{"formula": "amorphous InGaZnO4 (a-InGaZnO4)", "case": "In atom (bonded to 6 O at 2.06 to 2.36 Å), defect-free, quenched sample 8", "xc": "LAK on r2SCAN geometries", "remark": "such values missed their lab check, which had only other elements; a learned potential made the glass", "quadrupole coupling C_Q of ¹¹⁵In [MHz]": -294}
{"formula": "amorphous In-Ga-Zn-O (In:Ga:Zn = 2:1:1)", "case": "In atom (bonded to 5 O; 3.66 Å from the defect) at interstitial H (charge +1; as a hydroxyl; nearest metals In at 2.6 Å, Ga at 2.6 Å, In at 2.7 Å, Ga at 2.8 Å and In at 2.8 Å)", "xc": "LAK on r2SCAN geometries", "remark": "such values missed their lab check, which had only other elements; a learned potential made the glass", "quadrupole coupling C_Q of ¹¹⁵In [MHz]": -126}
{"formula": "amorphous In-Ga-Zn-O (In:Ga:Zn = 1:2:1)", "case": "In atom (bonded to 6 O; to 5 O without the defect; 2.62 Å from the defect) at interstitial H (charge +1; as a hydroxyl; nearest metals Ga at 2.5 Å, Ga at 2.5 Å, In at 2.6 Å, Ga at 2.9 Å and Ga at 3.3 Å)", "xc": "LAK on r2SCAN geometries", "remark": "such values missed their lab check, which had only other elements; a learned potential made the glass", "quadrupole coupling C_Q of ¹¹⁵In [MHz]": -175}
{"formula": "amorphous In-Ga-Zn oxide (In:Ga:Zn = 3:1:1)", "case": "In atom (bonded to 5 O; to 6 O without the defect; 2.69 Å from the defect) at an O vacancy (charge 0; the missing O was bonded to 2 In and 1 Zn; nearest metals In at 2.0 Å, Zn at 2.1 Å, In at 2.6 Å, In at 2.7 Å and Ga at 3.4 Å)", "xc": "r2SCAN", "remark": "such values missed their lab check, which had only other elements; a learned potential made the glass; it may ionize in a larger cell", "quadrupole coupling C_Q of ¹¹⁵In [MHz]": 163, "field-gradient asymmetry η": 0.84}